Calculated properties

compound	system	method	distance from the Li atom to its nearest neighbour, Te (charge 0) [Å]
2H-MoTe₂	interstitial lithium atom (Liᵢ)	DD-RSH-CAM	2.73